[DFT (PBEsol)] LaTiPt2Ge2 (space group P-3m1, trigonal), at the lattice parameters of LaScPt2Ge2: density of electronic states g(E) within roughly 0.2 eV on either side of the Fermi level = 0.670 states/eV per atom, Drude plasma energy ħω_p averaged over directions = 3.321 eV, Drude plasma frequency for light polarized in the basal plane = 3.176 eV, c-axis unscreened plasma energy = 3.595 eV, directionally averaged resistivity–mean free path product = 19.65 10⁻¹⁶ Ω m², in-plane ρ0 × λ (⊥ c) = 23.65 10⁻¹⁶ Ω m²
[SOGGA11] SrScZn4 (space group Pmmm, orthorhombic): density of electronic states g(E) within roughly 0.2 eV on either side of the Fermi level = 0.725 states/eV per atom
[HISS] CuGeSbTe (space group R3m, rhombohedral), [0001], [11-20] shear strain component = +2.4%: density of electronic states g(E) within roughly 0.2 eV on either side of the Fermi level = 0.061 states/eV per atom, E(ε) − E(0) = 1.310 meV per atom, τ = 0.651 GPa
[hybrid DFT (HSE06)] Ta2Fe3Mn (space group R-3m, rhombohedral): density of electronic states g(E) within roughly 0.2 eV on either side of the Fermi level = 0.468 states/eV per atom, electron spin polarization in an energy window around EF = 61.14 %, maximum local spin moment = 3.357 μB
[r2SCAN-L] Co2STe (space group P-4m2, tetragonal): density of electronic states g(E) within roughly 0.2 eV on either side of the Fermi level = 0.803 states/eV per atom, average band velocity magnitude at EF = 3.000 10⁵ m/s
[hybrid DFT (HSE06)] PtNi3Si2 (space group P4mm, tetragonal): density of electronic states g(E) within roughly 0.2 eV on either side of the Fermi level = 0.115 states/eV per atom
[DFT (r2SCAN)] Ti2Ru3In (space group P4/mmm, tetragonal): density of electronic states g(E) within roughly 0.2 eV on either side of the Fermi level = 0.465 states/eV per atom, Drude plasma energy ħω_p averaged over directions = 4.442 eV, Drude plasma frequency for light polarized in the basal plane = 4.566 eV, c-axis unscreened plasma energy = 4.183 eV, directionally averaged resistivity–mean free path product = 14.04 10⁻¹⁶ Ω m², in-plane ρ0 × λ (⊥ c) = 15.04 10⁻¹⁶ Ω m²
[DFT (r2SCAN)] Fe2Co3Ge (space group P-3m1, trigonal), -2% uniaxial deformation along [0001]: density of electronic states g(E) within roughly 0.2 eV on either side of the Fermi level = 0.240 states/eV per atom, electron spin polarization in an energy window around EF = 21.80 %, maximum local spin moment = 3.140 μB, E(ε) − E(0) = 5.302 meV per atom, uniaxial stress σ (positive in tension) = -7.488 GPa
[DFT (PBEsol)] LuNiF6 (space group R-3, rhombohedral), at the lattice parameters of LuRhF6: density of electronic states g(E) within roughly 0.2 eV on either side of the Fermi level = 0.464 states/eV per atom, electron spin polarization in an energy window around EF = 99.92 %, maximum local spin moment = 0.835 μB
[DFT (LDA)] Ge3SiC4 (space group Pm, monoclinic): density of electronic states g(E) within roughly 0.2 eV on either side of the Fermi level = 0.199 states/eV per atom
[SCAN] CaPtCN (space group P4/nmm, tetragonal), at the lattice parameters of CaNiCN: density of electronic states g(E) within roughly 0.2 eV on either side of the Fermi level = 0.152 states/eV per atom
[r2SCAN+SOC] ZrHfRu (space group I4mm, tetragonal): density of electronic states g(E) within roughly 0.2 eV on either side of the Fermi level = 0.918 states/eV per atom, average band velocity magnitude at EF = 3.336 10⁵ m/s
[r2SCAN+SOC] WMo5 (space group Cmmm, orthorhombic): density of electronic states g(E) within roughly 0.2 eV on either side of the Fermi level = 0.531 states/eV per atom
[r2SCAN+SOC] CaPdAg4 (space group F-43m, cubic): density of electronic states g(E) within roughly 0.2 eV on either side of the Fermi level = 0.260 states/eV per atom
[WC] ZnIrF6 (space group R-3, rhombohedral): density of electronic states g(E) within roughly 0.2 eV on either side of the Fermi level = 0.834 states/eV per atom, electron spin polarization in an energy window around EF = -95.26 %, maximum local spin moment = 0.657 μB
[LAK] ScAgCuZn (space group F-43m, cubic): density of electronic states g(E) within roughly 0.2 eV on either side of the Fermi level = 0.586 states/eV per atom, average band velocity magnitude at EF = 5.329 10⁵ m/s
[r2SCAN+rVV10] Ti3Pt2CoAl3 (space group P-62m): density of electronic states g(E) within roughly 0.2 eV on either side of the Fermi level = 0.433 states/eV per atom
[DFT (r2SCAN)] InGa2Sn (space group P4/mmm, tetragonal): density of electronic states g(E) within roughly 0.2 eV on either side of the Fermi level = 0.422 states/eV per atom
[OFR2] NiAuIn (space group Imma, orthorhombic), +1% uniaxial deformation along [010]: density of electronic states g(E) within roughly 0.2 eV on either side of the Fermi level = 0.455 states/eV per atom, E(ε) − E(0) = 0.334 meV per atom, uniaxial stress σ (positive in tension) = 0.750 GPa
[WC] CdAgZn (space group P-6m2, hexagonal): density of electronic states g(E) within roughly 0.2 eV on either side of the Fermi level = 0.210 states/eV per atom, average band velocity magnitude at EF = 12.30 10⁵ m/s
[DFT (PBEsol)] NbPt3 (space group I4/mmm, tetragonal): density of electronic states g(E) within roughly 0.2 eV on either side of the Fermi level = 0.512 states/eV per atom, average band velocity magnitude at EF = 4.697 10⁵ m/s, shear modulus (VRH average) = 122.2 GPa, aggregate Young's modulus Y (VRH) = 320.7 GPa, elastic modulus C11 = 393.7 GPa, elastic modulus C12 = 230.6 GPa
[optB86b-vdW] TiNiCuAl (space group F-43m, cubic), ε_biax = -1% in the (001) plane: density of electronic states g(E) within roughly 0.2 eV on either side of the Fermi level = 0.516 states/eV per atom, average band velocity magnitude at EF = 3.093 10⁵ m/s, E(ε) − E(0) = 1.262 meV per atom, ⟨σ∥⟩ (tension positive) = -1.444 GPa
[hybrid DFT (HSE06)] NbMo2CN2 (space group Amm2): density of electronic states g(E) within roughly 0.2 eV on either side of the Fermi level = 0.295 states/eV per atom
[WC] Cr3Al (space group Fm-3m) (remark: doubtful): density of electronic states g(E) within roughly 0.2 eV on either side of the Fermi level = 0.261 states/eV per atom, average band velocity magnitude at EF = 2.273 10⁵ m/s, electron spin polarization in an energy window around EF = -65.11 %, maximum local spin moment = 2.503 μB
[SCAN] W2TaAl (space group P42/mmc, tetragonal) (remark: doubtful): density of electronic states g(E) within roughly 0.2 eV on either side of the Fermi level = 0.418 states/eV per atom
[DFT (PBEsol)] WNi3 (space group I4/mmm): density of electronic states g(E) within roughly 0.2 eV on either side of the Fermi level = 0.677 states/eV per atom, average band velocity magnitude at EF = 3.131 10⁵ m/s, shear modulus (VRH average) = 113.1 GPa, aggregate Young's modulus Y (VRH) = 298.6 GPa, elastic modulus C11 = 368.4 GPa, elastic modulus C12 = 251.7 GPa
[DFT (PBEsol)] BaIrPdO6 (space group P312, trigonal), ε_biax = -2.4% in the (0001) plane (remark: doubtful: two programs disagree under PBEsol): density of electronic states g(E) within roughly 0.2 eV on either side of the Fermi level = 0.372 states/eV per atom
[MN15-L] BaYTe2 (space group P4/mmm, tetragonal): density of electronic states g(E) within roughly 0.2 eV on either side of the Fermi level = 0.442 states/eV per atom, average band velocity magnitude at EF = 6.218 10⁵ m/s
[vdW-DF] TiTaMo6 (space group Amm2): density of electronic states g(E) within roughly 0.2 eV on either side of the Fermi level = 0.538 states/eV per atom
[PBEsol+SOC] Ag2ZnSn (space group Cmmm, orthorhombic): density of electronic states g(E) within roughly 0.2 eV on either side of the Fermi level = 0.318 states/eV per atom
[GAM] NbNi2 (space group Immm, orthorhombic): density of electronic states g(E) within roughly 0.2 eV on either side of the Fermi level = 0.795 states/eV per atom, average band velocity magnitude at EF = 3.289 10⁵ m/s
[r2SCAN+rVV10] Zr2AlN (space group R-3m): density of electronic states g(E) within roughly 0.2 eV on either side of the Fermi level = 0.356 states/eV per atom, average band velocity magnitude at EF = 5.004 10⁵ m/s